Calculated properties

| Compound | Symmetry | System | Functional | E<sub>form</sub> [eV] |
|---|---|---|---|---|
| La<sub>2</sub>RuPt<sub>3</sub>As<sub>4</sub> | No. 115 | neutral vacant La site, 30-atom cell, from the pure elements | r2SCAN | 4.5 |